When the (0 0 1) surface plane of orthorhombic YGe3 (space group No. 63) (d_slab = 7.8 Å) is calculated with DFT-r2SCAN, the surface formation energy is 0.94 J/m^2.

When the (100) surface of In4GaP5 (space group Imm2) (4.1 Å film) is calculated with DFT-r2SCAN (remark: doubtful: it includes the strain energy of another functional's geometry), the surface formation energy is 0.60 J/m^2.

When the (11-20) surface plane of rhombohedral Al2O3 (space group No. 160) (d_slab = 9.1 Å) is calculated with DFT (LDA) (remark: doubtful: it includes the strain energy of another functional's geometry), the surface formation energy is 2.16 J/m^2. As measured, Al2O3 (phase not stated) has a mean surface energy of 0.905 J/m² (face).

We ran EAM (force field) on the (1 1 0) surface plane of monoclinic W5Re2 (space group No. 12) (d_slab = 8.6 Å) and found that its surface formation energy is 2.63 J/m^2.

We ran PET-MAD-S 1.6+D3(BJ) (machine-learned potential) on the (010) surface of Li3Zn2SbO6 (space group C2/m) (13.4 Å film) and found that its surface formation energy is 1.40 J/m^2.

When the (1 0 0) surface plane of monoclinic Ti2BC (space group No. 11) (d_slab = 13.1 Å) is calculated with rev-vdW-DF2 (remark: doubtful: it includes the strain energy of another functional's geometry), the surface formation energy is 1.93 J/m^2.

When the (0 1 0) surface plane of orthorhombic AlNbO4 (space group No. 60) (d_slab = 16.9 Å) is calculated with DFT-r2SCAN, the surface formation energy is 1.25 J/m^2.

When the (11-20) surface plane of NiAs-type CrSb (d_slab = 6.0 Å) is calculated with DFT-PBE, the surface formation energy is 1.09 J/m^2.

We ran MACE-MPA-0 (machine-learned potential) on the (1 0 0) surface plane of monoclinic TiTaGeSi3 (space group No. 5) (d_slab = 8.4 Å) and found that its surface formation energy is 1.75 J/m^2.

When the (10-10) surface plane of trigonal NiCoS2 (space group No. 164) (d_slab = 5.8 Å) is calculated with MACE-MPA-0 (machine-learned potential), the surface formation energy is 0.39 J/m^2.

We ran DFT-PBEsol on the (11-20) surface plane of rhombohedral Ti2CO (space group No. 166) (d_slab = 4.5 Å) and found that its surface formation energy is 2.95 J/m^2.

We ran DFT-r2SCAN on the (11-20) surface plane of rhombohedral CuCrS2 (space group No. 160) (d_slab = 6.9 Å) (remark: doubtful: it includes the strain energy of another functional's geometry) and found that its surface formation energy is 0.78 J/m^2.

We ran DFT-r2SCAN on the (11-20) surface plane of rhombohedral Y2Ni2BiSb (space group No. 160) (d_slab = 9.1 Å) (remark: doubtful: it includes the strain energy of another functional's geometry) and found that its surface formation energy is 1.28 J/m^2.

When the (11-20) surface plane of hexagonal Ge3C (space group No. 187) (d_slab = 3.6 Å) is calculated with DFT-r2SCAN (remark: doubtful: it includes the strain energy of another functional's geometry), the surface formation energy is 0.31 J/m^2.

We ran DFT-PBEsol on the (110) surface of ScB2N3 (space group C2/m) (7.6 Å film) (remark: doubtful: it includes the strain energy of another functional's geometry) and found that its surface formation energy is 1.59 J/m^2.

When the (11-20) surface of L11 CuNi (space group R-3m) (7.4 Å film) is calculated with DFT-r2SCAN (remark: doubtful: it includes the strain energy of another functional's geometry), the surface formation energy is 2.29 J/m^2.

When the (1 1 0) surface plane of tetragonal AgGaS2 (d_slab = 8.0 Å) is calculated with PET-OMAD-S+D3(BJ) (machine-learned potential), the surface formation energy is 0.68 J/m^2.

When the (001) surface of GeSiO4 (space group P21) (21.4 Å film) is calculated with PBE+D3 (remark: doubtful: it includes the strain energy of another functional's geometry), the surface formation energy is 1.46 J/m^2.

When the (11-20) surface plane of wurtzite AlP (d_slab = 7.8 Å) is calculated with rSCAN (remark: doubtful: it includes the strain energy of another functional's geometry), the surface formation energy is 0.93 J/m^2.

When the (0 1 0) surface plane of orthorhombic PbSi2Ge3 (space group No. 44) (d_slab = 12.2 Å) is calculated with MACE-MPA-0 (machine-learned potential), the surface formation energy is 0.82 J/m^2.

We ran DFT-r2SCAN on the (0 0 1) surface plane of stranskiite (CuZn2As2O8) (d_slab = 6.3 Å) and found that its surface formation energy is 0.35 J/m^2.

When the (0 1 0) surface plane of orthorhombic WTa2 (space group No. 69) (d_slab = 9.2 Å) is calculated with PET-OMAD-S (machine-learned potential), the surface formation energy is 2.80 J/m^2.

When the (11-20) surface plane of rhombohedral GeTe (d_slab = 12.5 Å) is calculated with MACE-MPA-0 (machine-learned potential), the surface formation energy is 0.26 J/m^2.

We ran DFT-PBE on the (0 1 0) surface plane of monoclinic ordered Hf0.5Zr0.5O2 (space group No. 7) (d_slab = 15.1 Å) (remark: doubtful: it includes the strain energy of another functional's geometry) and found that its surface formation energy is 1.74 J/m^2.